Calculated properties

1. SnGeSi2O8 (space group Imm2), +2% biaxial strain in the (010) plane: DFT-PBEsol longest distance from O to its first shell of neighbours 2.043 Å, strain normal to the (010) plane -0.630 %
2. KTiOSe (space group Pmm2): DFT-PBEsol longest distance from O to its first shell of neighbours 1.914 Å
3. MgZnO2 (space group Pmn21), -1% uniaxial strain along [010]: DFT-PBE longest distance from O to its first shell of neighbours 2.020 Å, mean transverse strain 0.338 %
4. lithiophilite (lithium manganese phosphate): DFT-PBEsol (remark: not the ground state) longest distance from O to its first shell of neighbours 1.566 Å